crystal  method  result
cubic TiN(100) deposited on cubic NbO(100)  r2SCAN+rVV10  work of separation 4.14 J/m²; shortest distance across 2.16 Å; contact potential -0.581 eV
cubic RbF(100) on hexagonal InN(10-10)  r2SCAN+rVV10 with HSE06 band edges  valence offset (film less substrate) -3.81 eV; conduction offset (film less substrate) 3.25 eV